We ran rev-vdW-DF2 on r²SCAN+rVV10 geometries on one He atom on free-standing monolayer 1H-MoS2 with two neighbouring S vacancies in the upper face (at the transition state for passing through) and found that its size of the largest atomic moment that opposes the main one (in its PAW sphere) is 0.34 μB and its size of the largest atomic moment (in its PAW sphere) is 0.34 μB.
When one H2 molecule on free-standing graphene with a six-atom hole (one ring) (in its physisorption well) is calculated with HSE06-D3(BJ) on r²SCAN+rVV10 geometries (remark: the molecule can also react with the sheet), the size of the largest atomic moment that opposes the main one (in its PAW sphere) is 0.58 μB and the size of the largest atomic moment (in its PAW sphere) is 0.58 μB.
When one Cl atom on free-standing monolayer h-BN with a single B vacancy (where it lands) is calculated with HSE06-D3(BJ) on r²SCAN+rVV10 geometries, the size of the largest atomic moment that opposes the main one (in its PAW sphere) is 0.62 μB, the size of the largest atomic moment (in its PAW sphere) is 0.62 μB and the theoretical band gap at Γ for a periodic sheet of 71 atoms is 2.76 eV.
When one F atom on free-standing monolayer h-BN with a single B vacancy (at the transition state for passing through) is calculated with RPBE-D3(0) on r²SCAN+rVV10 geometries, the size of the largest atomic moment that opposes the main one (in its PAW sphere) is 0.58 μB and the size of the largest atomic moment (in its PAW sphere) is 0.58 μB.
When one Kr atom on free-standing graphene with a six-atom hole (one ring) (in its physisorption well) is calculated with r²SCAN+rVV10, the size of the largest atomic moment that opposes the main one (in its PAW sphere) is 0.58 μB and the size of the largest atomic moment (in its PAW sphere) is 0.58 μB.
When one Ar atom on free-standing graphene with a six-atom hole (one ring) (at the transition state for passing through) is calculated with RPBE-D3(0) on r²SCAN+rVV10 geometries, the size of the largest atomic moment that opposes the main one (in its PAW sphere) is 0.54 μB and the size of the largest atomic moment (in its PAW sphere) is 0.54 μB.